Computed values

r²SCAN predicts that NiRh8 (space group I4/mmm) has a net moment of 0.00 μB/atom. r2SCAN+rVV10 shifted to the HSE06 gap predicts that CsBr2 (space group I4/mmm) has a refractive index at 589 nm (across c) of 1.66 and a refractive index at 589 nm (along c) of 3.76. r2SCAN+rVV10 predicts that RbBaNbSe4 (space group P2_1/m) has a volume of 33.6 Å³/atom. r²SCAN gives PbAu2S4 (space group I4_1/a) an electrons per atom (filled shells, Pb 6s) of 2.0, a band centre from the valence band top (filled shells, Pb 6s) of -6.77 eV, an electrons per atom (filled shells, Pb 6p) of 1.5, an electrons per atom (filled shells, Au 5d) of 9.1, a band centre from the valence band top (filled shells, Au 5d) of -4.75 eV and an electrons per atom (filled shells, S 3p) of 4.6. r²SCAN predicts that TiRh2Al8 (space group Immm) has a reflectance (450 nm) of 50 %, a reflectance (550 nm) of 49 %, a reflectance (633 nm) of 51 % and a reflectance (650 nm) of 51 %. r²SCAN predicts that CeRuAsO (space group P4/nmm) has a net moment of 0.21 μB/atom. r²SCAN predicts that La6Ru2IrAu (space group R3) has a nearest neighbours (La–Ru) of 2.80 Å, a nearest neighbours (La–Ir) of 2.87 Å and a nearest neighbours (La–Au) of 3.08 Å. r2SCAN shifted to the HSE06 gap gives BaCd2Ti2O7 (space group Imm2) a refractive index at 589 nm (along a) of 2.22, a refractive index at 589 nm (along b) of 2.11 and a refractive index at 589 nm (along c) of 2.08. r2SCAN+U gives Mg30FeSnO32 (space group P4/mmm) an electrons per atom (filled shells, O 2p) of 5.5 and a band centre from the valence band top (filled shells, O 2p) of -5.20 eV. r²SCAN gives CsCaZrF7 (space group Cmcm) an energy of formation of -3.97 eV/atom. r²SCAN gives Tb3SbO7 (space group Cmcm) an electrons per atom (filled shells, Tb 5d) of 1.2, a band centre from the valence band top (filled shells, Tb 5d) of -2.53 eV, an electrons per atom (filled shells, Sb 5s) of 0.7, a band centre from the valence band top (filled shells, Sb 5s) of -8.00 eV, an electrons per atom (filled shells, Sb 5p) of 1.1 and a band centre from the valence band top (filled shells, Sb 5p) of -4.75 eV. r²SCAN gives Ag6GeO4(SO4) (space group I4_1/amd) a colour CIELAB (L*) of 51, a colour CIELAB (a*) of 0.00, a colour CIELAB (b*) of -3 and a colour CIELAB (C*) of 3. r²SCAN gives Ba8Mg2In (space group C2/m) a volume of 51.0 Å³/atom. HSE06 gives clinopyroxene LiFeSi2O6 (space group C2/c) a sizes of the largest moments within atomic spheres (Fe) of 4.02 μB and a sizes of the largest moments within atomic spheres (O) of 0.12 μB. r²SCAN predicts that SrPt2ZnAl (space group I-4m2) has a volume of 19.7 Å³/atom. r²SCAN gives VRuAu (space group P4/nmm) a plasma frequency of 4.71 eV, a rms Fermi velocity of 5.11 ×10⁵ m/s, a resistivity times mean free path of 12.0 ×10⁻¹⁶ Ω m², a lowest plasma frequency of 3.15 eV, a highest plasma frequency of 5.32 eV and a resistivity times mean free path along best axis of 9.60 ×10⁻¹⁶ Ω m².